Simulation summary

| crystal | system | method | remark | result |
|---|---|---|---|---|
| bare hexagonal La2O3(0001) | ordered monolayer of the alcohol C4H10O (R-OH → RO* + H*, R = butyl, H* on a surface anion), 2.99 molecules per nm², 2 per cell | optB88-vdW on rev-vdW-DF2 geometries | this kind of calculation missed its lab check; such changes were mostly too negative; includes a rearrangement of the surface | work function shift relative to the uncoated surface, from the vacuum potential step in the absence of band bending -1.08 eV |
| amorphous HfOF2 | reaction Hf* + 4 F* + TMEDA(g) → Hf vacancy + HfF4(TMEDA)(g) (TMEDA = tetramethylethylenediamine) at a top Hf atom (originally bonded to 6 F), 1.39 nm² cell | ωB97M-V//r2SCAN+rVV10 | not checked against measurements; one site of one small amorphous model | overall reaction energy per atom removed 0.86 eV |